Computed values

Q: What does r2SCAN+rVV10+SOC give for Pb4Se2STe (Cm)?
A: The alloy formation enthalpy from the C2/m parent compounds Pb4S3Te and Pb4Se3Te is 0.298 meV per atom.

Task: estimate the r2SCAN meta-GGA result for β-Mg2V2O7 (-0.8% [100] uniaxial strain) (remark: without LO-TO splitting).
Answer: top zone-centre optical mode 1042 cm^-1

Q: What does r2SCAN+D3(BJ) give for Mg2HgZnSe4 (R3m)?
A: The V/N is 25.7 Å^3/atom.

Q: What does PET-MAD-S 1.6 (machine-learned potential) give for AgGa3As2S2 (P-4m2) (using the AgGa3As2Se2 cell parameters) (remark: without LO-TO splitting)?
A: The top zone-centre optical mode is 312 cm^-1.